MS2 run on LiAlSi2O6 [C2/c] (remark: doubtful: it includes the strain energy of another functional's geometry) finished: formation enthalpy = -2.75 eV atom⁻¹ [experiment: formation enthalpy -729.4 kcal/mol (α-spodumene)]
r2SCAN run on HfN [P63/mmc] finished: formation enthalpy = -1.86 eV atom⁻¹ [experiment: HfN (B1, Fm-3m): formation enthalpy -88.2 kcal/mol, or -1.91 eV/atom (298 K)]
PET-OMat-S (machine-learned potential) run on IrCo2Ni [P3m1] finished: formation enthalpy = 0.05 eV atom⁻¹
r2SCAN run on defect chalcopyrite CdAl2Te4 (remark: doubtful: it includes the strain energy of another functional's geometry) finished: formation enthalpy = -0.58 eV atom⁻¹